formula & space group & case & theory & remark & principal ⁸⁹Y hyperfine value (smallest in size) [MHz] & principal ⁸⁹Y hyperfine value (middle in size) [MHz] & principal ⁸⁹Y hyperfine value (largest in size) [MHz] \\
\hline
cubic Y2O3 & Ia-3 & Zr on Y's site next to Zr on Y's site, charge -1, spin 1/2, on the Y site with 6 O at a mean 2.28 Å and the Y site with 6 O at a mean 2.28 Å, about C1 symmetry, nucleus: Y with 6 O at 2.25 to 2.36 Å, 3.76 Å from the atom with the most spin & HSE06 & hardly checked against measurements for such a metal; the isotropic part lacks core polarization & -1.13 & -1.49 & -5.46 \\